DFT results

Co segregated at the Σ9 (221)[1-10] symmetric tilt grain boundary in fcc Cu, substitutional at a Cu site 2.2 Å from the GB plane, one solute per 0.77 nm² by DFT-r2SCAN (remark: this method missed its lab check) -> dopant or impurity segregation energy, bulk Cu substitutional site as zero (negative if trapped) 0.06 eV